First-principles data

As measured, undoped BaZrO3 (cubic perovskite, Pm-3m) has a band gap of 5.3 eV. A neutral barium-site vacancy in cubic BaZrO₃ (Pm3̄m) (40-atom cell) was studied in PW91 (remark: doubtful: the moment doesn't fit the electron count, so bands are partly filled on this k-mesh), where its calculated largest eigenvalue gap in the neighborhood of the Fermi level equals 3.320 eV and its calculated highest occupied to lowest unoccupied eigenvalue gap equals 0.000 eV.
A (010) slab of La₃LuO₆ (Cm) (3.8 Å film) was studied in hybrid DFT (HSE06), where its ionization energy equals 5.00 eV.
Within LDA (VWN)+U, CdCl2-type CoCl₂ is found to have a magnetic moment per atom of 1.00 μ_B/atom.
Experiment gives Te (P3121) a work function of 4.65 eV (photoelectric). Within PBEsol+SOC, a (0001) slab of trigonal Te (9.9 Å film) is found to have an E_vac − EF of 4.62 eV.
Within MACE-MPA-0 (machine-learned potential), a neutral lead-site vacancy in Au₂Pb (I4₁/amd) (under -0.8% of biaxial strain in the (001) plane, 24-atom cell, Pb-rich) is found to have an E_form of 0.40 eV.
A (010) slab of TaNSe (P2₁/c) (5.7 Å film) was studied in DFT (LDA), where its average nearest-neighbor distance ⟨dNN⟩ equals 2.134 Å, its z_max − z_min of the slab's atomic positions equals 5.880 Å and its shortest nearest-neighbor distance equals 1.863 Å.
Within PBEsol+D3(BJ), portlandite (CaH₂O₂) is found to have a calculated energy gap of 4.36 eV.
Within DFT (LDA), InSb (Pmmn) is found to have a density of states within about 0.2 eV of the Fermi energy of 0.394 states/eV per atom and an average Fermi velocity of 11.74 10⁵ m/s.
A two-dimensional (2D) nanosheet of ZrSSe (C2/m) (2 layers) was studied in DFT (LDA), where its electron affinity (EA) equals 5.50 eV.
Within PET-OMat-S (machine-learned potential), Fe₅Co₄Ni (P4/mmm) is found to have a lowest optical phonon frequency at Γ (imaginary shown as negative) of 86.31 cm-1.
Experiment gives VO2 (P21/c) a work function of 4.81 eV. The (001) surface of rutile VO2 (P42/mnm) (7.1 Å film) was studied in DFT-PBEsol, where its E_vac − EF equals 4.87 eV.
Within HSE06@PBE, InAlBN₃ (Cm) is found to have a calculated largest eigenvalue gap in the neighborhood of the Fermi level of 1.984 eV and a calculated highest occupied to lowest unoccupied eigenvalue gap of 1.984 eV.
HfTi₂Zr₃N₄ (Cm) was studied in LAK (remark: doubtful: it includes the strain energy of another functional's geometry), where its formation energy from the elements equals -1.37 eV atom⁻¹.
Within SevenNet-0 (machine-learned potential), neutral hydrogen in an interstitial position in Pt (Fm3̄m) (27-atom cell, from the pure elements) is found to have an E_form of 0.60 eV.
A substitutional tellurium impurity at the arsenic site in B3 AlAs (1 in 16) was studied in mBJ (remark: doubtful), where its cell spin magnetic moment equals 0.023 μ_B and its maximum site-projected spin moment equals 0.000 μ_B.
Within MACE-MPA-0 (machine-learned potential), Ga₂NAs (P3m1) is found to have a formation energy from the elements of -0.13 eV atom⁻¹.
A neutral tungsten-site vacancy (next to 6 Te) in WSTe (P6̄m2) (under -1.2% of biaxial strain in the (0001) plane, 24-atom cell, from the pure elements) was studied in DFT (LDA) (remark: doubtful: it includes the strain energy of another functional's geometry), where its E_form equals 2.09 eV.
Within DFT-PBEsol, CoNiGe2Si2 (R-3m) is found to have a density of states within about 0.2 eV of the Fermi energy of 0.203 states/eV per atom.
Within revPBE, the (010) surface of WP2 (Cmc21) (11.1 Å film) is found to have a density of states within about 0.2 eV of the Fermi energy of 0.349 states/eV per atom.
Within DFT (r2SCAN), TaW₂Mo₂ (C2/m) is found to have a shortest nearest-neighbor distance of 2.726 Å.
Within MACE-MPA-0 (machine-learned potential), a neutral Cd vacancy in a sheet of MgCdCl4 (24-atom cell, from the pure elements) is found to have an E_form of 4.48 eV.
Neutral interstitial nitrogen in TiN (I4/mmm) (under -1% of biaxial strain in the (001) plane, 32-atom cell) was studied in DFT-PBEsol, where its density of states within about 0.4 eV of the Fermi energy equals 0.368 states/eV per atom.
Within DFT-PBE, AuAlC₂N₄ (C2/m) is found to have a VRH shear modulus G of 42.39 GPa, a Hill Young's modulus EH of 109.7 GPa, a polycrystalline Poisson's ratio ν (Hill average) of 0.294, a polycrystalline P-wave velocity of 5.322 km s⁻¹ and a transverse wave speed cT in a polycrystalline solid of 2.873 km s⁻¹.
A (010) slab of GaAl₃N₄ (Cm) (4.7 Å film) was studied in DFT-PBEsol, where its electron affinity (EA) equals 3.65 eV.